Crystal  Case  Method  Remark  Bond length C-H [Å]  Bond length C-C [Å]  Height above the adsorbate-free surface's top heavy atom [Å]
dehydrated amorphous SiO2 with strained, exposed Si sites and 1.4 free OH/nm²  C atom (in C8H11O2Si; bonded to H and 2 C; one of 5 alike) of reacted SiPh(OMe)3 (split into C8H11O2Si (on O) and CH3O (on Si)), adsorbed at a surface density of 0.69 × 10¹⁴ per cm²  r²SCAN+rVV10  one small patch, and a learned potential made the glass; the surface is metastable, as it has a lower form; other products may be lower  1.08  1.39  0.9